When ordered Mg0.25Cd0.75Se0.25Te0.75 (space group Pmm2, No. 25) (uniaxial strain ε = +1% along [010]) is calculated with r2SCAN, the static dielectric constant ε0 is 9.7.